Calculated properties

1. beta-Si3N4 in P63/m, No. 176, H_{i}–H_{i} center, charge -1, spin 1/2, about Cs symmetry, nucleus: N with 3 Si at 1.70 to 1.74 Å, 1.74 Å from the atom with the most spin: r2SCAN on HSE06 geometries (remark: this charge is never the stable one) e²Qq/h (¹⁴N) -1.83 MHz, atomic spin population (Voronoi partitioning) 0.090 electrons